crystal  space group  measured  theory  E_f [eV per atom]
Zn3NiLa  Cmcm, No. 63  -  DFT (r2SCAN)  -0.33
Y6GeTe2Se3  C2/m, No. 12  -  r2SCAN+rVV10  -1.78
BiLa2Cs3Se6  C2/m, No. 12  -  r2SCAN+rVV10  -1.70
TiCr2Na2Te6  C2/m, No. 12  -  r2SCAN+rVV10  -0.74
PaCaSr2O6  P2_1/c, No. 14  -  DFT (r2SCAN)  -3.23
CsAlF4  I4/mcm  -  DFT (r2SCAN)  -3.65
Ni3Sr3Si7  Amm2, No. 38  -  DFT (r2SCAN)  -0.49
C8H12FNO4S  P-1  -  r2SCAN+rVV10  -0.43
Rh2LaCa  P4/mmm, No. 123  -  DFT (r2SCAN)  -0.53
MgBaBr4  I4_1/a, No. 88  -  r2SCAN+rVV10  -2.08
Al2MgLa8  Immm, No. 71  -  DFT (r2SCAN)  -0.15
MnAg2AsS4  I-4, No. 82  -  DFT (r2SCAN)  -0.32
PtPd3Sr2  R-3m, No. 166  -  DFT (r2SCAN)  -0.74
FeNa5O4  Pbca, No. 61  -  r2SCAN+U  -1.61
BaEr2ZnO5  Pnma  -  DFT (r2SCAN)  -3.22
Ga9Ag2Y3  Immm, No. 71  -  DFT (r2SCAN)  -0.49
PdYAs  P-62m, No. 189  -  DFT (r2SCAN)  -1.29
ordered TlSr0.5Ca0.5F3  P2_1/c, No. 14  -  DFT (r2SCAN)  -3.23
C14H14CdCl2N2O4  P-1  -  r2SCAN+rVV10  -0.41
WMoTeSe3  P3m1  -  r2SCAN+rVV10  -0.53
Al7Mg2Ca3  R-3m, No. 166  -  DFT (r2SCAN)  -0.25
EuRb3F7  Cm, No. 8  -  DFT (r2SCAN)  -3.08
nickel titanium trioxide (NiTiO3)  R3c, No. 161  NiTiO3 (R-3): formation enthalpy = -1202.4 kJ/mol (298 K)  r2SCAN+U  -2.47
Y4Se2S  R-3m, No. 166  -  r2SCAN+rVV10  -1.83
Mn2Tm2O7  Fd-3m, No. 227  -  r2SCAN+U  -2.97
Zn4PdLa2Si3  P-4m2, No. 115  -  DFT (r2SCAN)  -0.56
IrRuLaBa3O9  P6_3mc, No. 186  -  DFT (r2SCAN)  -2.38
KTl2AlF6  Fm-3m  -  DFT (r2SCAN)  -2.98
Tl2TeBr2Cl4  I4/m, No. 87  -  r2SCAN+rVV10  -0.92
CaPt4Sn2  P42/mnm  -  DFT (r2SCAN)  -0.62
RbCuF3  P4/mbm  -  DFT (r2SCAN)  -2.38
BeCaNaCl5  C2/c, No. 15  -  r2SCAN+rVV10  -2.20